Simulation summary

According to r²SCAN, HfSr6O8 (space group Fm-3m, No. 225) has a modulus of rigidity (Hill average) of 59.56 GPa, a modulus of elasticity (Hill average) of 147.6 GPa, an elastic modulus C11 of 179.3 GPa, an elastic modulus C12 of 51.92 GPa, an elastic modulus C44 of 56.96 GPa and a VRH Poisson's ratio of 0.239.
According to rVV10, Ti_Ta (site 1 of 2) in 6R-TaSe2 (space group R3m, No. 160) (1 in 8) (remark: doubtful: the cells may differ in a second way, such as a distortion that only some of them made, so their differences needn't come from the stated change) has a DOS within ~0.4 eV of E_F of 0.558 states/eV per atom.
According to MACE-MPA-0 (machine-learned potential), Zn_i⁰ in ZnSrSbF (space group P4/nmm, No. 129) (32-atom cell, from the pure elements) has a ΔE_f of 1.8 eV.
According to GAM, orthorhombic SiS2 has a theoretical largest gap near E_F of 3.019 eV and a theoretical energy gap between occupied and unoccupied states of 3.019 eV.
At the mBEEF level, the (010) RhIrW surface (space group P2_1/m, No. 11) (6.5 Å film) (remark: doubtful: it includes the strain energy of another functional's geometry) shows a surface energy per unit area of 2.7 J/m².
At the PBEsol level, Sn_In in BiInAg4 (space group F-43m, No. 216) (1 in 4) shows a theoretical energy gap between occupied and unoccupied states of 0.000 eV.
According to PBEsol, Au_Ir (10-fold site) in SnIrZr (space group P-62c, No. 190) (1 in 12) has an energy of substitution of 0.4 eV.
At the r²SCAN level, v_As⁰ (next to 3 Al and 1 In) in AlGaInAs3 (space group P3m1, No. 156) (24-atom cell) shows an avg. 1NN radial relaxation around the defect (+ outward, − inward) of -0.163 Å and a max. displacement of host atoms of 0.875 Å.
At the HSE12s level, the (0001) Mo3Ta2 surface (space group R-3m, No. 166) (18.5 Å film) shows a DOS within ~0.2 eV of E_F of 0.542 states/eV per atom.
According to MACE-MPA-0 (machine-learned potential), AgGe2As3 (space group Cc, No. 9) has a modulus of rigidity (Hill average) of 12.51 GPa, a modulus of elasticity (Hill average) of 34.58 GPa, a VRH Poisson's ratio of 0.382, a longitudinal acoustic velocity (polycrystalline average) of 3.484 km s⁻¹, a polycrystalline transverse sound velocity of 1.523 km s⁻¹ and a Debye temperature from elastic wave velocities of 176.2 K.
According to r²SCAN, Lu4C3 (space group I-43d, No. 220) has a VRH Poisson's ratio of 0.311, a longitudinal acoustic velocity (polycrystalline average) of 3.760 km s⁻¹, a polycrystalline transverse sound velocity of 1.968 km s⁻¹ and a Debye temperature from elastic wave velocities of 262.1 K.
At the HISS level, CdNaAs (space group Pnma, No. 62) shows a theoretical energy band gap of 0.6 eV.
At the N12 level, In8Au3Pd2 (space group Cmmm, No. 65) shows a volume per atom of 22 A^3/atom.
According to r²SCAN, Si substituting for Ge in Ni2ZrGe2 (space group I4/mmm) (1 in 10) has an energy of substitution of -0.7 eV.
At the r2SCAN+rVV10 level, Ru3MoSi2 (space group P4/mmm, No. 123) (remark: doubtful: it includes the strain energy of another functional's geometry) shows a formation enthalpy of -0.5 eV per atom.
At the HISS level, the (100) AlGaSrSe4 surface (space group P4/nbm, No. 125) (7.7 Å film) shows an E_vac − E_VBM of 7.1 eV.
According to MACE-MPA-0 (machine-learned potential), Ba2SrZn3O6 (space group C2) has a volume per atom of 17 A^3/atom.
At the r²SCAN level, Nb5Ba2O9 (space group P4/mmm, No. 123) shows an a-axis lattice constant of 4.179 Å and a unit-cell parameter c of 12.24 Å. Experimentally, it has a = 4.172, c = 12.24 Å (X-ray diffraction).
At the SCAN+rVV10 level, SnBa5S6 (space group C2/m, No. 12) shows a theoretical minimum direct energy gap of 2.393 eV.
According to HSE06, Zr3Lu4O12 (space group P1, No. 1) has an a-axis lattice constant of 6.297 Å, a lattice parameter b of 6.318 Å and a unit-cell parameter c of 6.326 Å.
According to SOGGA, Cd substituting for Sb in Pd7SnSb2 (space group Fmmm) (1 in 6) (remark: doubtful: it includes the strain energy of another functional's geometry) has an energy of substitution of 1.0 eV.
At the r²SCAN level, Cd3MgS2Se2 (space group Fmm2, No. 42) shows an a-axis lattice constant of 8.412 Å, a lattice parameter b of 8.433 Å and a unit-cell parameter c of 11.89 Å.
According to PBEsol, MgNiGa (space group P-62m) has a theoretical energy band gap of 0.0 eV.
According to MS-PBEl, the (100) surface of Ti3B4 (space group Immm) (6.0 Å film) (remark: doubtful: it includes the strain energy of another functional's geometry) has a surface energy per unit area of 3.6 J/m².
According to LDA, Sn8Ge3Si5 (space group Pm, No. 6) has a DOS within ~0.4 eV of E_F of 0.129 states/eV per atom.
At the r²SCAN level, Sr_Ca in Sn2Ir2Ca (space group Cmme, No. 67) (1 in 6) shows a DOS within ~0.4 eV of E_F of 0.452 states/eV per atom.
According to r2SCAN+D3(BJ), 2H-MoSSe has an a-axis lattice constant of 3.234 Å, a unit-cell parameter c of 12.63 Å, a crystal density of 6.007 g cm⁻³, an average distance from each atom to its closest neighbor of 2.445 Å and an average interlayer spacing of 6.316 Å.
According to SevenNet-l3i5 (machine-learned potential), AgScRbCsF6 (space group R3, No. 146) has a modulus of rigidity (Hill average) of 13.01 GPa, a modulus of elasticity (Hill average) of 35.34 GPa, a Γ-point frequency of the computational cell's topmost phonon branch of 495.2 1/cm, a VRH Poisson's ratio of 0.359, a longitudinal acoustic velocity (polycrystalline average) of 3.690 km s⁻¹ and a polycrystalline transverse sound velocity of 1.732 km s⁻¹.
According to r²SCAN, the (001) surface of ZrTiO4 (space group P21) (15.3 Å film) has an average distance from each atom to its closest neighbor of 1.946 Å, a slab thickness between the outermost nuclei of 15.02 Å and a shortest interatomic contact of 1.802 Å.
According to r²SCAN, Co4ZrP2 (space group P4_2/mnm, No. 136) has a DOS within ~0.4 eV of E_F of 0.786 states/eV per atom, a spin polarisation near the Fermi level of -40.75 % and a largest on-site spin moment of 1.319 Bohr magnetons.
According to r²SCAN, VLiF4 (space group Cmmm, No. 65) has a volume per atom of 11 A^3/atom.
According to r²SCAN, BiGaS2 (space group R-3m, No. 166) has an a-axis lattice constant of 4.073 Å, a unit-cell parameter c of 19.86 Å, a crystal density of 5.984 g cm⁻³, an average distance from each atom to its closest neighbor of 2.866 Å and an average distance from Bi to its 6 nearest neighbors of 2.856 Å.